DFT results

HSE06 run on SrCa2SSe2 (space group Immm) (remark: doubtful: it includes the strain energy of another functional's geometry) finished: formation energy referenced to the Immm phases of Sr3SSe2 and Ca3SSe2 = 13.39 meV atom⁻¹